Computed values

formula & symmetry & method & formation energy [eV/atom] \\
\hline
monoclinic C20H12I2N4O4 & Cc & rVV10 & -0.18 \\
monoclinic In1 Sb1 Te2 & C2/m & SOGGA & -0.05 \\
IrPt2AgAl4 & Pmmm & DFT-PBEsol & -0.70 \\
monoclinic Pb1 Rh6 Sn1 & Cm & DFT-r2SCAN & -0.12 \\
hexagonal Cu15 Pd1 & P-6m2 & DFT-HSE06 & -0.02 \\
KMn4As3 & P4/mmm & DFT-r2SCAN & -0.39 \\
cubic Ag1 F6 Zr1 & Fm-3m & DFT-PBEsol & -2.69 \\
cubic Cd1 Ni1 Pd1 Sc1 & P-43m & PET-OMat-S (machine-learned potential) & -0.47 \\